Simulation summary

rev-vdW-DF2 gives Sn2SSe3 (#31) (remark: doubtful: the gap is so narrow that the bands may be inverted) a CBM effective mass of 0.26 m0.
r²SCAN gives Cs2PbCl6 (#164) a CBM effective mass of 0.73 m0.
r²SCAN predicts that CaGa2S2Se2 (#66) has a CBM effective mass of 0.44 m0.
WC predicts that Li3NbO4 (#44) has a CBM effective mass of 0.70 m0.
r²SCAN predicts that ZnGaAlSO3 (#1) has a CBM effective mass of 0.31 m0.
rev-vdW-DF2 gives Mg2Cd3STe4 (#160) a CBM effective mass of 0.08 m0.
r²SCAN gives YCrF6 (#225) (remark: doubtful) a CBM effective mass of 1.53 m0.
MVS predicts that RaSnCl5F (Cm) has a CBM effective mass of 0.59 m0.
mBEEF gives LaScSe3 (#62) a CBM effective mass of 1.01 m0.
r²SCAN gives BaAu2SnSe4 (#23) (remark: doubtful) a CBM effective mass of 0.39 m0.
GGA-PBEsol gives Ag2B2SeTe3 (#5) a CBM effective mass of 0.23 m0.
rev-vdW-DF2 predicts that RbIBr2 (#194) has a CBM effective mass of 0.72 m0.
r²SCAN predicts that Mg2Si2PAs3 (#5) has a CBM effective mass of 0.35 m0.
r²SCAN predicts that LiHfIrSn (#216) has a CBM effective mass of 5.02 m0.
r²SCAN gives SrTa2S6 (#162) (remark: doubtful) a CBM effective mass of 1.24 m0.
GGA-PBEsol gives MgHgTe2 (#156) (remark: doubtful: the gap is so narrow that the bands may be inverted) a CBM effective mass of 0.03 m0.